DFT (r2SCAN) gives the (101) surface of Ti2Ni2Al (P4/mbm) (9.6 Å film) an average nearest-neighbour interatomic distance of 2.404 Å, a film thickness (nucleus to nucleus) of 8.935 Å and a min. internuclear distance of 2.284 Å.
HSE06+D3 predicts that a 2D form of monoclinic Ca₂CdI₆ (C2/m, No. 12) (3 monolayers) has an average nearest-neighbour interatomic distance of 3.072 Å, an out-of-plane distance between the outermost atoms of 17.78 Å and an average layer-to-layer distance of 7.096 Å.
DFT (r2SCAN) predicts that the (110) surface plane of cubic Mg₂C (dimagnesium carbide) (Fm-3m, No. 225) (slab thickness = 7.7 Å) has an average nearest-neighbour interatomic distance of 2.269 Å, a film thickness (nucleus to nucleus) of 5.774 Å and a min. internuclear distance of 2.224 Å.
DFT (r2SCAN) predicts that tetragonal Ru₂Pt₂NiAl₅ (110) (P4/mmm, No. 123) (slab thickness = 4.3 Å) has an average nearest-neighbour interatomic distance of 2.507 Å, a film thickness (nucleus to nucleus) of 2.216 Å and a min. internuclear distance of 2.459 Å.
DFT (r2SCAN) gives tetragonal PbClI (100) (P4/nmm, No. 129) (slab thickness = 11.8 Å) an average nearest-neighbour interatomic distance of 3.012 Å, a film thickness (nucleus to nucleus) of 11.05 Å and a min. internuclear distance of 2.761 Å.
DFT (r2SCAN) predicts that the (001) surface of V3SiC (Pnma) (5.6 Å film) has an average nearest-neighbour interatomic distance of 2.059 Å, a film thickness (nucleus to nucleus) of 4.361 Å and a min. internuclear distance of 1.897 Å.
hybrid DFT (HSE06) predicts that monoclinic CdZnSeTe (010) (Cc, No. 9) (slab thickness = 17.2 Å) has an average nearest-neighbour interatomic distance of 2.554 Å, a film thickness (nucleus to nucleus) of 15.89 Å and a min. internuclear distance of 2.418 Å.
DFT (r2SCAN) gives the (010) surface of HfZrCoSi2 (C2/m) (3.8 Å film) an average nearest-neighbour interatomic distance of 2.418 Å, a film thickness (nucleus to nucleus) of 2.619 Å and a min. internuclear distance of 2.253 Å.
r2SCAN+D3(BJ) predicts that a 2D form of monoclinic Hf₂Ti₂Se₅Te₃ (Pm, No. 6) (1L) has an average nearest-neighbour interatomic distance of 2.635 Å, an out-of-plane distance between the outermost atoms of 3.641 Å, a lattice parameter a of 3.731 Å and a unit cell dimension b of 12.95 Å.
DFT (r2SCAN) gives the (100) surface of La2Zn2In (P4/mbm) (14.4 Å film) an average nearest-neighbour interatomic distance of 2.854 Å, a film thickness (nucleus to nucleus) of 13.00 Å and a min. internuclear distance of 2.563 Å.
HSE06+D3 gives a 2D form of orthorhombic AuInTe₂ (Pccm, No. 49) (4 monolayers) an average nearest-neighbour interatomic distance of 2.640 Å, an out-of-plane distance between the outermost atoms of 18.59 Å and an average layer-to-layer distance of 5.152 Å.
DFT (r2SCAN) predicts that rhombohedral La₂YSc (11-20) (R3m, No. 160) (slab thickness = 5.3 Å) has an average nearest-neighbour interatomic distance of 3.343 Å, a film thickness (nucleus to nucleus) of 3.716 Å and a min. internuclear distance of 3.037 Å.
DFT (PBEsol) predicts that a (010)-oriented film of Pb₃Sn₂Se₅ (t_film ≈ 9 Å, surface ∥ parent {100}_cubic, outermost Sn → Zn) has an average nearest-neighbour interatomic distance of 2.834 Å, an out-of-plane distance between the outermost atoms of 6.028 Å and a separation between a replacement atom and the closest atom in the rest of the thin film of 2.585 Å.
DFT (r2SCAN) predicts that orthorhombic AuAg₄In (100) (Cmmm, No. 65) (slab thickness = 6.1 Å) has an average nearest-neighbour interatomic distance of 2.869 Å, a film thickness (nucleus to nucleus) of 4.214 Å and a min. internuclear distance of 2.823 Å.
r2SCAN+rVV10 gives a 2D form of monoclinic NiS₂ (nickel disulfide) (P2₁/c, No. 14) (4 monolayers) an average nearest-neighbour interatomic distance of 2.134 Å, an out-of-plane distance between the outermost atoms of 11.74 Å and an average layer-to-layer distance of 3.521 Å.
hybrid DFT (HSE06) gives monoclinic RhSbO₄ (010) (P2₁/c, No. 14) (slab thickness = 6.9 Å) an average nearest-neighbour interatomic distance of 1.951 Å, a film thickness (nucleus to nucleus) of 6.539 Å and a min. internuclear distance of 1.904 Å.
DFT (r2SCAN) gives the (11-20) surface of CaIn2Ge2 (P-3m1) (4.4 Å film) an average nearest-neighbour interatomic distance of 2.794 Å, a film thickness (nucleus to nucleus) of 2.703 Å and a min. internuclear distance of 2.736 Å.
DFT (r2SCAN) predicts that rhombohedral Ba₂CuZn (11-20) (R3m, No. 160) (slab thickness = 8.9 Å) has an average nearest-neighbour interatomic distance of 2.863 Å, a film thickness (nucleus to nucleus) of 6.832 Å and a min. internuclear distance of 2.447 Å.
DFT (r2SCAN) predicts that rhombohedral CuGaSn (10-11) (R-3m, No. 166) (slab thickness = 11.0 Å) has an average nearest-neighbour interatomic distance of 2.523 Å, a film thickness (nucleus to nucleus) of 10.08 Å and a min. internuclear distance of 2.448 Å.
DFT (r2SCAN) predicts that trigonal RbLiSnF₆ (11-20) (P312, No. 149) (slab thickness = 8.1 Å) has an average nearest-neighbour interatomic distance of 1.973 Å, a film thickness (nucleus to nucleus) of 7.621 Å and a min. internuclear distance of 1.673 Å.
DFT (r2SCAN) predicts that half-Heusler ZrRuSb (110) (slab thickness = 15.5 Å) has an average nearest-neighbour interatomic distance of 2.653 Å, a film thickness (nucleus to nucleus) of 13.41 Å and a min. internuclear distance of 2.528 Å.
DFT (r2SCAN) gives the (001) surface of MnCoPt2Ni2 (P2/m) (12.7 Å film) an average nearest-neighbour interatomic distance of 2.565 Å, a film thickness (nucleus to nucleus) of 10.62 Å and a min. internuclear distance of 2.545 Å.
DFT (r2SCAN) gives cubic Zr₆In₂N (111) (Fm-3m, No. 225) (slab thickness = 20.6 Å) an average nearest-neighbour interatomic distance of 2.461 Å, a film thickness (nucleus to nucleus) of 18.51 Å and a min. internuclear distance of 2.207 Å.
r2SCAN+rVV10 gives a 2D form of rhombohedral MnPdTe₂ (R3m, No. 160) (1L) an average nearest-neighbour interatomic distance of 2.675 Å, an out-of-plane distance between the outermost atoms of 3.978 Å and a lattice parameter a of 4.090 Å.